First-principles data

Y2NiIr3 in R-3m | r²SCAN | bulk resistivity times mean free path along the axis where the product is largest: 15.4 ×10⁻¹⁶ Ω m²
MgRh2Si2 in I4/mmm | r²SCAN | bulk resistivity times mean free path along the axis where the product is largest: 15.6 ×10⁻¹⁶ Ω m²
rhombohedral CaSc2Pd9 in #166 | r²SCAN | bulk resistivity times mean free path along the axis where the product is largest: 22.2 ×10⁻¹⁶ Ω m²
orthorhombic Ti5B6 in #65 | r²SCAN | bulk resistivity times mean free path along the axis where the product is largest: 29.0 ×10⁻¹⁶ Ω m²
orthorhombic Au8Sn in #71 | r²SCAN | bulk resistivity times mean free path along the axis where the product is largest: 11.8 ×10⁻¹⁶ Ω m²
orthorhombic ScAlSi in #63 | r²SCAN | bulk resistivity times mean free path along the axis where the product is largest: 28.9 ×10⁻¹⁶ Ω m²
orthorhombic VWMo3 in #63 | r²SCAN | bulk resistivity times mean free path along the axis where the product is largest: 10.0 ×10⁻¹⁶ Ω m²
orthorhombic Sc2Mn3Ge in #40 | r²SCAN | bulk resistivity times mean free path along the axis where the product is largest: 201 ×10⁻¹⁶ Ω m²